- LiCu3 [Pmm2], same cell size and shape as PdCu3: WC (remark: doubtful) ⟨vF⟩ 8.334 10⁵ m/s
- HfZrAuCu [Cmm2]: r2SCAN+rVV10 calculated band gap 0.00 eV
- LiScPb2O6 [R3], +1.6% [11-20] uniaxial strain: DFT-r2SCAN (remark: without LO-TO splitting) highest optical phonon frequency at Γ 585 cm-1
- NbPdGe [I4mm]: r2SCAN+SOC calculated band gap 0.00 eV
- KSnGaF6 [P312]: PET-MAD-S 1.6 (machine-learned potential) C11 77.04 GPa, C12 84.04 GPa, C13 42.69 GPa, C33 52.71 GPa, C44 22.79 GPa
- Ba3GeSn2O9 [P-3m1], same cell size and shape as Ba3PbSn2O9: DFT-PBEsol (remark: without LO-TO splitting) highest optical phonon frequency at Γ 626 cm-1
- NiSe [Fm-3m]: SCAN+rVV10 DOS near EF (about ±0.4 eV) 0.682 states/eV per atom
- CaMg2Cu4 [I4/mmm]: r2SCAN-L (remark: doubtful: it includes the strain energy of another functional's geometry) ΔEf -0.09 eV atom⁻¹
- AlN [P42/mnm], +3% strain along the [110] axis, no transverse cell relaxation: PBEsol+D3(BJ) E_strained − E_unstrained 9.979 meV/atom, longitudinal stress in uniaxial tension (+) or compression (−) 9.697 GPa
- In2Al3P4Sb [R3m], under biaxial strain of +2% in the (11-20) plane: DFT-HSE06 a-axis lattice constant 4.135 Å, length of lattice vector c 51.22 Å, theoretical density 3.713 g/cm3, mean nearest-neighbor separation 2.474 Å, shortest Al–X distance (X in the first shell) 2.391 Å, maximum first-shell Al–neighbour separation r_max 2.697 Å
- Zr3NiO [Cmcm]: DFT-PBEsol lowest Γ-point phonon frequency excluding acoustic modes (imaginary reported as negative) 88.72 cm-1
- MgZr2Al [P4/mmm]: PET-OMAD-S (machine-learned potential) bulk elastic modulus 81 GPa
- BeZn2SeTe2 [P3m1]: PBEsol+D3 reciprocal of the direction-averaged inverse hole effective mass 0.242 m_e
- Sr3CaSO3 [Amm2]: AM05 (remark: doubtful) effective mass of electrons 0.47 m_e
- sphalerite-type CdTe, under biaxial strain of +1% in the (111) plane: vdW-DF2 E_strained − E_unstrained 0.984 meV/atom, mean in-plane stress σ∥ (positive = tensile) 0.483 GPa
- GaAl2P2As [I-4m2], +4.5% strain along the [110] axis, no transverse cell relaxation: PBEsol+D3 calculated band gap 1.32 eV